DFT results

Antisite Zn on the Se sublattice in zinc beryllium selenide (Zn3BeSe4) (P-43m, no. 215) (defect formation energy minimized over growth conditions) was studied in r2SCAN with HSE06 band edges, where its defect formation energy ΔH_D,q (q = +2, E_F = E_V) equals 0.18 eV, its defect formation energy ΔH_D,q (q = +1, E_F = E_V) equals 1.46 eV, its defect formation energy ΔH_D,q (q = 0, E_F = E_V) equals 2.94 eV, its defect formation energy ΔH_D,q (q = -1, E_F = E_V) equals 5.16 eV, its defect formation energy ΔH_D,q (q = -2, E_F = E_V) equals 7.96 eV and its defect formation energy ΔH_D,q (q = -3, E_F = E_V) equals 11.93 eV. A Se vacancy in rock-salt BaSe (Fm-3m, no. 225) was studied in r2SCAN+rVV10 with HSE06 band edges (remark: further charges may be stable), where its luminescence band width at 300 K for capture of a hole by the defect with charge +1 equals 0.40 eV. A (110) slab of tantalum germanide (Ta2Ge) (I4/mcm, no. 140) (terminated by Ta over 2 Ge) was studied in r2SCAN, where its work function φ equals 4.17 eV. Se on Hg's site in HgZnSe2 (Pna21) was studied in r2SCAN+rVV10 with HSE06 band edges, where its zero-phonon line for electron capture in charge state +1 equals 0.85 eV, its d_FC (electron capture, initial charge state +1) equals 0.44 eV, its average phonon energy for electron capture in charge state +1 equals 18 meV, its lower bound on the electron–phonon coupling strength (Huang–Rhys S) for electron capture at defect charge +1 equals 24.0, its classical energy barrier to non-radiative electron capture by the defect in charge state +1 equals 0.10 eV and its emission peak energy for radiative electron capture in charge state +1 equals 0.41 eV. Antisite Sb on the Co sublattice in CoSbS3 (Pnma, no. 62) was studied in r2SCAN with HSE06 band edges (remark: further charges may be stable), where its luminescence band width at 300 K for capture of a hole by the defect with charge +1 equals 0.22 eV. Within r2SCAN with HSE06 band edges, Tm on the Sc site in MgAgAs-type ScAuSn (defect formation energy minimized over growth conditions) is found to have a ΔH_f (E_F = E_VBM + E_g/2) of 0.12 eV. Within HSE06, Si on the As site paired with Be on the B site in c-BAs is found to have a defect magnetic moment μ in the q = 0 state of 0 μB, a defect magnetic moment μ in the q = -1 state of 1 μB and a defect magnetic moment μ in the q = -2 state of 0 μB. B on C's site next to Cl on C's site in 4H-SiC (P63mc) was studied in r2SCAN, where its charge-state transition level (+2/+1) referenced to the VBM equals 1.70 eV, its charge-state transition level (+1/0) referenced to the VBM equals 2.06 eV, its charge-state transition level (0/−1) referenced to the VBM equals 2.41 eV and its charge-state transition level (−1/−2) referenced to the VBM equals 2.69 eV. Within r2SCAN with HSE06 band edges, N on the O site in KNaNdTaO5 (P4/nmm, no. 129) (growth environment most conducive to this defect, lattice site 2c (0.25, 0.25, 0.97)) is found to have a ΔH_f (E_F = E_VBM + E_g/2) of 1.53 eV. A neutral Pb vacancy in lead protactinium selenide (Pb3Pa2Se8) (C2/m, no. 12) (2a position, fractional coordinates 0, 0, 0, lead-rich environment) was studied in r2SCAN+rVV10, where its unrelaxed formation energy E_f equals 2.31 eV and its change in total magnetic moment equals 0.0 μB. Within r2SCAN+rVV10, the (100) surface of InTe2Se (P21/m) (ending in TeSe over Te) is found to have a work function φ of 5.18 eV. A (110) slab of strontium iron niobium oxide (Sr2FeNbO6) (Fm-3m, no. 225) (terminated by half a plane of O over Sr2FeNbO2, from the bulk band edges) was studied in HSE06, where its VBM depth below vacuum equals 7.35 eV. Antisite Ga on the Lu sublattice in Lu3Ga5O12 garnet was studied in r2SCAN with HSE06 band edges (remark: further charges may be stable), where its 300 K emission peak width (FWHM) for capture of a CBM electron by the +1 charge state equals 0.66 eV. Within r2SCAN, Mg on Hf's site in HfZrO4 (Pc) (an ordered alloy) is found to have a charge-state transition level (−1/−2) referenced to the VBM of 0.40 eV. A random substitutional alloy of Sc5Ge1.5Si1.5 (P6_3/mcm, no. 193) was studied in r2SCAN, where its heat of formation equals -0.86 eV atom⁻¹. Within r2SCAN+rVV10, Al3H7S (P3m1, no. 156) is found to have an E_exfol of 8.5 meV Å⁻², an exfoliation energy per atom of 21 meV atom⁻¹, an exfoliation energy relative to a lower-energy bulk stacking of 10.5 meV Å⁻², a vacuum potential jump across the isolated layer of 0.98 eV and an out-of-plane distance between a layer's outermost nuclei of 2.74 Å.